formula  case  theory  remark  result
amorphous In-Zn oxide (In:Zn = 1:5)  O atom (bonded to 2 In and 2 Zn at 2.02 to 2.19 Å), defect-free, quenched sample 4  r2SCAN meta-GGA  such values missed their lab check; a learned potential made the glass  oxygen-17 quadrupolar coupling C_Q -3.06 MHz; quadrupolar asymmetry parameter ηQ 0.70
amorphous In-Ga oxide (In:Ga = 1:2)  O atom (bonded to 1 In and 3 Ga; to 3 Ga without the defect; 3.13 Å from the defect) at an O vacancy with one H 4.3 Å away (charge +1; as H on metal; the missing O was bonded to 1 In and 2 Ga; the metals nearest to the vacant site are Ga at 1.9 Å, In at 2.0 Å, Ga at 2.3 Å, In at 2.9 Å and Ga at 3.5 Å)  r2SCAN meta-GGA  such values missed their lab check; a learned potential made the glass  oxygen-17 quadrupolar coupling C_Q -1.80 MHz; quadrupolar asymmetry parameter ηQ 0.55
amorphous Ga-Zn oxide (Ga:Zn = 1:2)  O atom (bonded to 1 Ga and 2 Zn; 2.96 Å from the defect) at an O vacancy holding one H (charge -1; as H on metal; the missing O was bonded to 1 Ga and 3 Zn; nearest metals Zn at 1.8 Å, Zn at 1.9 Å, Zn at 1.9 Å, Ga at 2.3 Å and Zn at 3.2 Å)  HSE06 on r²SCAN geometries  such values missed their lab check; a learned potential made the glass; metals trap two of the electrons, and in HSE06 such forms are almost never as stable as charge +1  oxygen-17 quadrupolar coupling C_Q 5.22 MHz
a-GaZnO (Ga:Zn = 1:1)  O atom (bonded to 1 Ga and 2 Zn at 1.84 to 2.07 Å), defect-free, melt-quenched sample 7  HSE06 on r²SCAN geometries  such values missed their lab check; a learned potential made the glass  oxygen-17 quadrupolar coupling C_Q 4.29 MHz